Calculated properties

| formula | space group | case | theory | remark | result | lab value |
|---|---|---|---|---|---|---|
| NbMo3Al2C2 | P3m1 | Sn substituting for Al (next to 6 Al, 3 Mo and 3 Nb), 1 in 8 | GGA-PBEsol | - | DOS within ~0.4 eV of EF 0.569 states/eV per atom | - |
| hexagonal Zr2TiN | P6_3/mmc, #194 | (11-20) slab, 6.3 Å thin film | r2SCAN+D3(BJ)-ATM+SOC | - | workfunction 3.0 eV | - |
| orthorhombic tin sesquiselenide | Pnma, #62 | - | GGA-PBEsol | - | V/N 26 A^3/atom | - |
| trigonal AuAgCuIn | P3m1, #156 | (11-20) slab, 8.9 Å thin film | r²SCAN | - | calculated bandgap 0.0 eV | - |
| rhombohedral CoCuSn4 | R-3m, #166 | (11-20) slab, 8.8 Å thin film | DFT-LDA | doubtful: it includes the strain energy of another functional's geometry | E_surf 0.8 J/m^2 | - |
| orthorhombic MnFeB2 | Amm2, #38 | Fe_Mn× defect, cell size N_atoms = 24 | r²SCAN | - | mean outward NN displacement Δr around the defect -0.002 Å; maximum host-atom displacement 0.008 Å | - |
| tetragonal Mg3TiNi4 | P4/mmm, #123 | Ag_Ni defect (9-fold site), site fraction 1/16 | r²SCAN | - | substitution energy E_sub 0.9 eV | - |
| FeCo3B4 | Cm | - | r²SCAN | doubtful | mixing energy relative to FeB and CoB in the Cmcm structure 21.78 meV/atom | - |
| tetragonal Fe3Pd5 | P4/mmm, #123 | (110) slab, 9.6 Å thin film | GGA-PBEsol | - | net magnetic moment μ 1.4 μ_B/atom | - |
| hexagonal Co3Ag | P-6m2, #187 | (11-20) slab, 6.4 Å thin film | r²SCAN | - | DOS within ~0.2 eV of EF 0.698 states/eV per atom; spin polarisation in the vicinity of the Fermi level -57.80 %; largest on-site spin moment 2.115 μ_B | - |
| BaY2Ag3 | P4/mmm | - | PET-OMat-S (machine-learned potential) | - | V/N 27 A^3/atom | - |
| triclinic copper tungstate | P-1, #2 | - | HISS | not the ground state; doubtful | calculated maximum gap around the Fermi energy 3.875 eV | band gap 2.3 eV |